First-principles data

PBE gives tetragonal CsY2CAs [P4mm, tetragonal] an electron effective mass of 0.68 electron masses.